DFT results

According to HSE06, FeIr2Ga3 (No. 123) has a compression modulus of 237 GPa.
According to SOGGA, KBaP (No. 216) has a compression modulus of 27 GPa.
According to PET-OMat-S (machine-learned potential), ordered Ta0.5Nb0.5Co2 (No. 164) has a compression modulus of 207 GPa.
At the SevenNet-0 (machine-learned potential) level, CsGaCl3 (Fm-3m) shows a compression modulus of 21 GPa.